Computed values

Compound & Symmetry & Method & Remark & Result & experimental value \\
\hline
indium gallium aluminum antimonide InGa$_2$AlSb$_4$ & P3m1 & DFT-LDA & - & G$_H$ 28.26 GPa; Hill Young's modulus E$_H$ 71.79 GPa; second-order elastic constant C$_{11}$ 92.45 GPa; second-order elastic constant C$_{12}$ 35.61 GPa; second-order elastic constant C$_{13}$ 25.65 GPa; second-order elastic constant C$_{33}$ 109.8 GPa & - \\
GaIn$_4$As$_4$Sb & R3m & SevenNet-l3i5 (machine-learned potential) & - & G$_H$ 19.48 GPa; Hill Young's modulus E$_H$ 51.18 GPa; second-order elastic constant C$_{11}$ 72.58 GPa; second-order elastic constant C$_{12}$ 32.51 GPa; second-order elastic constant C$_{13}$ 29.75 GPa; second-order elastic constant C$_{33}$ 82.44 GPa & - \\
SnGe$_3$Si$_6$ & R3m & MACE-MPA-0 (machine-learned potential) & - & G$_H$ 38.23 GPa; Hill Young's modulus E$_H$ 97.86 GPa; second-order elastic constant C$_{11}$ 128.2 GPa; second-order elastic constant C$_{12}$ 45.73 GPa; second-order elastic constant C$_{13}$ 42.35 GPa; second-order elastic constant C$_{33}$ 150.1 GPa & - \\
Sc3TaN4 & Cmmm & PET-OMAD-S (machine-learned potential) & - & G$_H$ 170.9 GPa; Hill Young's modulus E$_H$ 410.8 GPa; Poisson's ratio (Hill) 0.202; polycrystalline longitudinal sound velocity 7.991 km/s; isotropic aggregate V$_S$ 4.886 km/s; Debye temperature derived from elastic moduli 727.1 K & - \\
Au2ZnSiS2Te2 & C2 & PET-OMat-S (machine-learned potential) & - & G$_H$ 15.80 GPa; Hill Young's modulus E$_H$ 41.50 GPa; Poisson's ratio (Hill) 0.313; polycrystalline longitudinal sound velocity 3.075 km/s; isotropic aggregate V$_S$ 1.603 km/s; Debye temperature derived from elastic moduli 177.5 K & - \\
Zn$_2$Cd$_2$SeTe$_3$ & Pmm2 & DFT (PBEsol) & - & G$_H$ 18.66 GPa; Hill Young's modulus E$_H$ 49.55 GPa; Poisson's ratio (Hill) 0.328; polycrystalline longitudinal sound velocity 3.552 km/s; isotropic aggregate V$_S$ 1.798 km/s & - \\
hafnium titanium vanadium nitride HfTiVN$_3$ & P3m1 & PET-OMat-S (machine-learned potential) & - & G$_H$ 136.9 GPa; Hill Young's modulus E$_H$ 344.6 GPa; second-order elastic constant C$_{11}$ 390.5 GPa; second-order elastic constant C$_{12}$ 131.1 GPa; second-order elastic constant C$_{13}$ 172.8 GPa; second-order elastic constant C$_{33}$ 412.0 GPa & - \\
yttrium gallium arsenide Y$_4$GaAs$_5$ & Imm2 & PET-OMat-S (machine-learned potential) & - & G$_H$ 6.48 GPa; Hill Young's modulus E$_H$ 18.53 GPa; Poisson's ratio (Hill) 0.430; polycrystalline longitudinal sound velocity 3.559 km/s; isotropic aggregate V$_S$ 1.245 km/s; Debye temperature derived from elastic moduli 133.0 K & - \\
Ga$_3$InN$_3$As & P3m1 & DFT (PBEsol) & - & G$_H$ 52.95 GPa; Hill Young's modulus E$_H$ 138.7 GPa; second-order elastic constant C$_{11}$ 187.1 GPa; second-order elastic constant C$_{12}$ 83.19 GPa; second-order elastic constant C$_{13}$ 80.42 GPa; second-order elastic constant C$_{33}$ 234.0 GPa & - \\
TaPtAl & F-43m & SevenNet-0 (machine-learned potential) & - & G$_H$ 30.66 GPa; Hill Young's modulus E$_H$ 86.85 GPa; second-order elastic constant C$_{11}$ 207.1 GPa; second-order elastic constant C$_{12}$ 156.7 GPa; second-order elastic constant C$_{44}$ 34.94 GPa; Poisson's ratio (Hill) 0.417 & - \\
Cd2Hg3ZnS6 & Cm & DFT (PBEsol) & - & G$_H$ 18.09 GPa; Hill Young's modulus E$_H$ 49.49 GPa; Poisson's ratio (Hill) 0.368; polycrystalline longitudinal sound velocity 3.722 km/s; isotropic aggregate V$_S$ 1.702 km/s; Debye temperature derived from elastic moduli 197.9 K & - \\
GaAlZnSe$_3$Te & P1 & PET-OMAD-S (machine-learned potential) & - & G$_H$ 23.96 GPa; Hill Young's modulus E$_H$ 59.53 GPa; highest zone-center phonon frequency of the computed cell 353.0 cm-1; excess enthalpy over a mechanical mixture of P1 ZnAl$_2$Se$_3$Te and P1 ZnGa$_2$Se$_3$Te 2.169 meV atom⁻¹; Poisson's ratio (Hill) 0.242; polycrystalline longitudinal sound velocity 3.764 km/s & - \\
potassium calcium cadmium telluride K$_2$CaCd$_2$Te$_4$ & C2/m & MACE-MPA-0 (machine-learned potential) & - & G$_H$ 8.37 GPa; Hill Young's modulus E$_H$ 21.56 GPa; Poisson's ratio (Hill) 0.288; polycrystalline longitudinal sound velocity 2.552 km/s; isotropic aggregate V$_S$ 1.392 km/s; Debye temperature derived from elastic moduli 139.4 K & - \\
intermetallic Sc$_3$Pt$_2$In & P4/mmm & MACE-MPA-0 (machine-learned potential) & - & G$_H$ 36.24 GPa; Hill Young's modulus E$_H$ 96.69 GPa; second-order elastic constant C$_{11}$ 135.4 GPa; second-order elastic constant C$_{12}$ 78.11 GPa; second-order elastic constant C$_{13}$ 84.96 GPa; second-order elastic constant C$_{33}$ 111.2 GPa & - \\
lead telluride PbTe$_3$ & P4/mmm & DFT (PBEsol) & - & G$_H$ 14.82 GPa; Hill Young's modulus E$_H$ 40.45 GPa; second-order elastic constant C$_{11}$ 91.62 GPa; second-order elastic constant C$_{12}$ 67.83 GPa; second-order elastic constant C$_{13}$ 2.84 GPa; second-order elastic constant C$_{33}$ 122.0 GPa & - \\
Ag2HfBr6 & P-31m & rVV10 & - & G$_H$ 6.24 GPa; Hill Young's modulus E$_H$ 16.94 GPa; second-order elastic constant C$_{11}$ 37.38 GPa; second-order elastic constant C$_{12}$ 20.45 GPa; second-order elastic constant C$_{13}$ 9.86 GPa; second-order elastic constant C$_{33}$ 28.07 GPa & - \\
cesium zinc fluoride Cs$_3$ZnF$_6$ & P$\bar{1}$ & PET-MAD-S 1.6 (machine-learned potential) & doubtful & G$_H$ 9.95 GPa; Hill Young's modulus E$_H$ 27.31 GPa; Poisson's ratio (Hill) 0.372; polycrystalline longitudinal sound velocity 3.221 km/s; isotropic aggregate V$_S$ 1.456 km/s; Debye temperature derived from elastic moduli 178.8 K & - \\
scandium gallium nitride Sc$_7$GaN$_8$ & P4/mmm & PET-OMAD-S (machine-learned potential) & - & G$_H$ 156.6 GPa; Hill Young's modulus E$_H$ 369.3 GPa; second-order elastic constant C$_{11}$ 401.7 GPa; second-order elastic constant C$_{12}$ 65.86 GPa; second-order elastic constant C$_{13}$ 101.1 GPa; second-order elastic constant C$_{33}$ 387.1 GPa & - \\
Mg3HgZn4Te8 & P3m1 & PET-MAD-S 1.6 (machine-learned potential) & - & G$_H$ 15.23 GPa; Hill Young's modulus E$_H$ 40.58 GPa; second-order elastic constant C$_{11}$ 62.59 GPa; second-order elastic constant C$_{12}$ 30.57 GPa; second-order elastic constant C$_{13}$ 24.48 GPa; second-order elastic constant C$_{33}$ 78.68 GPa & - \\
CSi4 & C2/m & PET-OMAD-S (machine-learned potential) & - & G$_H$ 69.22 GPa; Hill Young's modulus E$_H$ 173.4 GPa; Poisson's ratio (Hill) 0.253; Vickers hardness (empirical model) 10.45 GPa; polycrystalline longitudinal sound velocity 8.866 km/s; isotropic aggregate V$_S$ 5.101 km/s & - \\
Zn$_3$CdSeTe$_3$ & R3m & PET-OMAD-S (machine-learned potential) & - & G$_H$ 20.76 GPa; Hill Young's modulus E$_H$ 54.60 GPa; second-order elastic constant C$_{11}$ 82.69 GPa; second-order elastic constant C$_{12}$ 35.51 GPa; second-order elastic constant C$_{13}$ 29.50 GPa; second-order elastic constant C$_{33}$ 88.90 GPa & - \\
Al$_2$InNAs$_2$ & I$\bar{4}$m2 & DFT (PBEsol) & - & G$_H$ 35.04 GPa; Hill Young's modulus E$_H$ 92.44 GPa; second-order elastic constant C$_{11}$ 148.5 GPa; second-order elastic constant C$_{12}$ 71.25 GPa; second-order elastic constant C$_{13}$ 66.29 GPa; second-order elastic constant C$_{33}$ 91.14 GPa & - \\
GaAl3Sb3As & Pm & PET-OMAD-S (machine-learned potential) & - & G$_H$ 29.56 GPa; Hill Young's modulus E$_H$ 74.59 GPa; Poisson's ratio (Hill) 0.262; Vickers hardness (empirical model) 4.464 GPa; polycrystalline longitudinal sound velocity 4.522 km/s; isotropic aggregate V$_S$ 2.569 km/s & - \\
Cd$_5$SSe$_3$Te & R3m & Stillinger-Weber (force field) & - & G$_H$ 28.91 GPa; Hill Young's modulus E$_H$ 73.05 GPa; second-order elastic constant C$_{11}$ 90.43 GPa; second-order elastic constant C$_{12}$ 31.88 GPa; second-order elastic constant C$_{13}$ 29.98 GPa; second-order elastic constant C$_{33}$ 98.56 GPa & - \\
Ga4AlPN3Sb & Cm & PET-MAD-S 1.6 (machine-learned potential) & - & G$_H$ 60.91 GPa; Hill Young's modulus E$_H$ 155.2 GPa; highest zone-center phonon frequency of the computed cell 633.1 cm-1; Poisson's ratio (Hill) 0.274; polycrystalline longitudinal sound velocity 6.008 km/s; isotropic aggregate V$_S$ 3.354 km/s & - \\
Ag2SnSTe2 & Cmc21 & PET-OMat-S (machine-learned potential) & - & G$_H$ 11.58 GPa; Hill Young's modulus E$_H$ 31.65 GPa; Poisson's ratio (Hill) 0.366; polycrystalline longitudinal sound velocity 3.140 km/s; isotropic aggregate V$_S$ 1.443 km/s; Debye temperature derived from elastic moduli 154.2 K & - \\
calcium fluoride & P4$_2$/mnm & DFT (PBEsol) & - & G$_H$ 23.78 GPa; Hill Young's modulus E$_H$ 64.04 GPa; energy relative to the fluorite phase 64.20 meV atom⁻¹; Poisson's ratio (Hill) 0.347 & CaF2 (Fm-3m): Young's modulus = 103 GPa; CaF2 (fluorite, Fm-3m): shear modulus = 42.74 GPa (298 K, Hill average of single-crystal constants, pulse ultrasonic); CaF2 (phase not stated): Poisson's ratio = 0.282 (polycrystal, 195 K, Hill average computed from single-crystal elastic constants) \\
intermetallic HfTa$_5$Sn$_2$ & P$\bar{4}$m2 & PET-OMat-S (machine-learned potential) & - & G$_H$ 38.77 GPa; Hill Young's modulus E$_H$ 107.5 GPa; highest zone-center phonon frequency of the computed cell 208.4 cm-1; excess enthalpy over a mechanical mixture of Pm$\bar{3}$n Hf$_3$Sn and Pm$\bar{3}$n Ta$_3$Sn 25.02 meV atom⁻¹; Poisson's ratio (Hill) 0.387; polycrystalline longitudinal sound velocity 3.844 km/s & - \\
niobium nickel germanide NbNiGe & I4/mmm & MACE-MPA-0 (machine-learned potential) & - & G$_H$ 69.76 GPa; Hill Young's modulus E$_H$ 186.1 GPa; second-order elastic constant C$_{11}$ 251.9 GPa; second-order elastic constant C$_{12}$ 160.3 GPa; second-order elastic constant C$_{13}$ 147.0 GPa; second-order elastic constant C$_{33}$ 271.0 GPa & - \\
MgHg$_4$S$_4$Te & Imm2 & PET-MAD-S 1.6 (machine-learned potential) & - & G$_H$ 14.51 GPa; Hill Young's modulus E$_H$ 39.79 GPa; Poisson's ratio (Hill) 0.371; polycrystalline longitudinal sound velocity 3.266 km/s; isotropic aggregate V$_S$ 1.478 km/s; Debye temperature derived from elastic moduli 165.2 K & - \\
Zn$_2$Li$_2$AsP & Cm & DFT (PBEsol) & - & G$_H$ 42.49 GPa; Hill Young's modulus E$_H$ 105.2 GPa; highest zone-center phonon frequency of the computed cell 337.4 cm-1; excess enthalpy over a mechanical mixture of P63mc LiZnAs and P63mc LiZnP 3.618 meV atom⁻¹; Poisson's ratio (Hill) 0.238; polycrystalline longitudinal sound velocity 5.250 km/s & - \\
Ni$_4$CaAsP$_2$ & P4/mmm & PET-OMat-S (machine-learned potential) & - & G$_H$ 58.05 GPa; Hill Young's modulus E$_H$ 150.8 GPa; second-order elastic constant C$_{11}$ 225.7 GPa; second-order elastic constant C$_{12}$ 64.89 GPa; second-order elastic constant C$_{13}$ 84.59 GPa; second-order elastic constant C$_{33}$ 205.1 GPa & - \\